Simulation summary

Ca3Zn2Ga (1 1 0) surface (space group P4/mmm, No. 123), 10.2 Å thick
functional: GGA-PBEsol
specific surface energy: 0.73 J m-2

VTa2NbC4 (11-20) surface (space group R3m, No. 160), 6.2 Å thick
functional: r²SCAN
specific surface energy: 3.31 J m-2

V4W (10-11) surface (space group R-3m, No. 166), 10.6 Å thick
functional: LDA (VWN)
remark: doubtful: it includes the strain energy of another functional's geometry
specific surface energy: 3.16 J m-2

Mg3PtAu2 (space group P4/mmm), (110) surface, 4.5 Å film
functional: r²SCAN
specific surface energy: 1.04 J m-2